crystal & system & method & remark & shift in Hf 4f7/2 core ionisation energy relative to hafnium attached to 4 Cl in HfCl4 gas [eV] & Hf 4f7/2 BE shift, initial-state part (reference: Hf bonded to 4 Cl in gas-phase HfCl4) [eV] & Hf 4f7/2 core-level shift minus its initial-state part, relative to Hf bonded to 4 Cl in gas-phase HfCl4 [eV] \\
\hline
clean monoclinic HfO2(-111) slab & Hf atom (in Cl3Hf; bonded to 3 Cl, and to 2 O of the surface) of the adsorbed product of the step HfCl4 → HfCl3* + Cl*, at a coverage of 0.76/nm² & r2SCAN ΔSCF on r2SCAN+rVV10 geometries & not checked against measurements; the product may have lower forms; less sure for a transition metal in a compound & -2.04 & -0.84 & -1.20 \\